SnCs4Te4 (I-42m), temperature: 300, carriers: electrons, doping: 19 | r²SCAN's bands with HSE06's correction to the gap (with spin-orbit coupling) | calculated Eg (with SOC) 2.27 eV